At the r2SCAN+rVV10 level, an isolated slab with 8 metal-atom layers built from bulk P42/nmc Hf$_{0.5}$Zr$_{0.5}$O$_{2}$ in the (100) orientation (indexed on a 3.6 × 3.6 × 5.2 Å cell, Hf and Zr in alternate planes, with 3 NH3 taken up on each face per 37 Å² cell) (remark: not checked against measurements) shows an avg. M–NH$_{2}$ bond length (surface NH$_{2}$, bound to 1 cation) of 2.16 angstrom, an average Bader charge of surface NH$_{2}$ bonded to 1 cation of -0.66 e, an average charge from Bader analysis for surface NH$_{3}$ not attached to any cation of -0.01 e, an avg. M–NH$_{3}$ bond length (surface NH$_{3}$, bound to 1 cation) of 2.31 angstrom, an average Bader charge of surface NH$_{3}$ bonded to 1 cation of 0.05 e and an average bond length of 3-fold coordinated surface O of 2.11 angstrom.